Calculated properties

formula & symmetry & case & method & change in volume [%] \\
\hline
IrAg2CuAl2 & P-4m2 & at 4 GPa & DFT-PBEsol & -3.196 \\
Co2 Ni2 Pd1 & R$\bar{3}$m, no. 166 & under an applied pressure of 10 GPa & DFT-PBEsol & -4.004 \\
Ge2 Sc2 Te5 & R3m, no. 160 & under an applied pressure of 1 GPa & rev-vdW-DF2 & -2.995 \\
Si7C6Ge & R3m & at 4 GPa & r2SCAN+rVV10 & -3.827 \\